With r²SCAN+SOC, we obtain for Ga6AsP2Sb3 (space group C2/m, No. 12) a density of states within about 0.4 eV of the Fermi level of 0.403 states/eV per atom.
With hybrid DFT (HSE06), we obtain for FrRb3Br4 (space group Cmmm, No. 65) a calculated band gap of 5.19 eV.
Calculations on LiTaIrAl (space group F-43m, No. 216) with PBEsol+D3(BJ)-ATM (remark: without LO-TO splitting) yield a top optical phonon of 470 cm-1.
Calculations on Cl (space group Cmce, No. 64) (P = 8 GPa) with HSE06+D3 yield a calculated band gap of 4.00 eV.
Calculations on LiAlSnPbO6 (space group R3, No. 146) with DFT-PBEsol yield a calculated band gap of 1.30 eV.
With hybrid DFT (HSE06), we obtain for MgNi2Al (space group P4/mmm, No. 123) a density of states within about 0.4 eV of the Fermi level of 0.367 states/eV per atom.
With DFT (r2SCAN), we obtain for Pb2Ge2SeTe3 (space group R-3m, No. 166) a calculated band gap of 0.49 eV.
Calculations on Sr2Ca2SbBiO (space group I4mm, No. 107) (+1% uniaxial strain parallel to [001]) with DFT-PBEsol (remark: without LO-TO splitting) yield a top optical phonon of 286 cm-1.
With DFT-PBEsol, we obtain for Ga2BP3 (space group P3m1) (remark: doubtful) a static permittivity of 12.0.
With DFT-PBEsol, we obtain for Zr2CuGe (space group P4/mmm, No. 123) a density of states within about 0.2 eV of the Fermi level of 0.734 states/eV per atom, a mean Fermi velocity of 3.267 10⁵ m/s, a shear modulus (Hill average) of 33.50 GPa, a Young's modulus (Hill average) of 92.53 GPa, an elastic constant C11 of 153.6 GPa and an elastic constant C12 of 109.6 GPa.
With TASK, we obtain for MoNb4CN4 (space group P3m1, No. 156) a density of states within about 0.2 eV of the Fermi level of 0.214 states/eV per atom.
With mBJ, we obtain for LuInS2 (space group P63/mmc) (on the lattice of ScInS2) a calculated smallest direct gap of 2.042 eV.
With SCAN, we obtain for Hf2Ti2N4SO (space group Amm2, No. 38) (remark: doubtful: the cell and its end members may not have kept one structure) an energy of mixing from HfTiN2O and HfTiN2S in the I4mm structure of 69.53 meV/atom.
Calculations on Na2LiAg3C6 (space group R32) with PET-OMat-S+D3(BJ) (machine-learned potential) yield a volume of 19.3 Å³/atom.
With MACE-MPA-0 (machine-learned potential), we obtain for Pb2Sn2SeTe3 (space group R-3m, No. 166) a shear modulus (Hill average) of 20.45 GPa, a Young's modulus (Hill average) of 52.10 GPa, an elastic constant C11 of 65.75 GPa, an elastic constant C12 of 21.52 GPa, an elastic constant C13 of 30.00 GPa and an elastic constant C33 of 51.19 GPa.
With DFT (r2SCAN), we obtain for KIrO2 (space group P63/mmc, No. 194) a density of 8.414 g/cm³, a lattice constant a of 3.285 Å and a lattice constant c of 11.12 Å.
With r²SCAN+SOC, we obtain for TaTiWMo (space group P4mm, No. 99) a density of states within about 0.2 eV of the Fermi level of 1.222 states/eV per atom and a mean Fermi velocity of 4.473 10⁵ m/s.
Calculations on SrAu2CuSn (space group I-4m2, No. 119) with vdW-DF2 (remark: doubtful: it relaxed to a cell whose proportions differ from the given one's by over 8%) yield an energy of formation of -0.52 eV/atom.
With r²SCAN+SOC, we obtain for ZrNb2C2 (space group Immm, No. 71) a density of states within about 0.2 eV of the Fermi level of 0.296 states/eV per atom.
Calculations on LaNi4Zn (space group Cmmm, No. 65) with PBEsol+DMFT yield a largest lasting moment of a d shell in the paramagnet of 0.116 μB, a largest instantaneous moment of a d shell of 1.003 μB and a mass enhancement of the quasiparticles of 1.548.
Calculations on LiScTe2 (space group P-3m1, No. 164) with GAM yield a hole mass (harmonic mean over directions) of 0.295 m_e, a shear modulus (Hill average) of 20.18 GPa, a Young's modulus (Hill average) of 49.19 GPa, an elastic constant C11 of 64.24 GPa and an elastic constant C12 of 18.41 GPa.
With DFT-PBEsol, we obtain for GaAlO3 (space group R-3, No. 148) (remark: without LO-TO splitting) a top optical phonon of 703 cm-1.
Calculations on Tl2AsF5 (space group I4mm, No. 107) with GW (G0W0 from LDA) yield a calculated band gap of 5.78 eV.
With r²SCAN+SOC, we obtain for FrLiCdTeSe (space group C2221) a volume of 32.6 Å³/atom.